{"formula": "Ni2Pd2Au3In2", "sg": "P-1", "case": "P-1 order with 43% unlike pairs", "xc": "r²SCAN+rVV10", "remark": "doubtful: it includes the strain energy of another functional's geometry", "energy difference ΔE with respect to the Cm ordered configuration [meV/atom]": -17.75}